Simulation summary

Q: What does WC give for AgGa2Ge (P4/mmm, No. 123) (on the lattice of MgGa2Ge) (remark: doubtful)?
A: The mean Fermi velocity is 11.57 10⁵ m/s.

Q: What does DFT (r2SCAN) give for TlInSeBr6 (I-4, No. 82) (remark: without LO-TO splitting)?
A: The highest zone-center phonon is 208 cm⁻¹.

Task: estimate the hybrid DFT (HSE06) result for FrPdS2 (Cmcm).
Answer: theoretical band gap 0.00 eV

Q: What does hybrid DFT (HSE06) give for GeHfO3 (R3m, No. 160)?
A: The theoretical smallest direct gap is 4.777 eV.

Q: What does hybrid DFT (HSE06) give for BaSrMnTeO6 (F-43m, No. 216) (remark: not the ground state)?
A: The formation energy is -2.15 eV per atom.

Task: estimate the PET-OMAD-S (machine-learned potential) result for Hf2B3C (Imm2, No. 44) (remark: without LO-TO splitting).
Answer: highest zone-center phonon 822 cm⁻¹

Task: estimate the AM05 result for LiCuGa2Se4 (I-42m) (+0.5% uniaxial strain along [100]).
Answer: theoretical smallest direct gap 0.551 eV

Q: What does DFT (PBEsol) give for InBiO4 (P2/c, No. 13)?
A: The theoretical band gap is 0.00 eV.